HfC (space group Fm-3m), Co migration by the vacancy mechanism, on Hf's site, paired with a vacancy of Hf by PBEsol on r²SCAN geometries -> Co magnetic moment at the saddle point 0 μ_B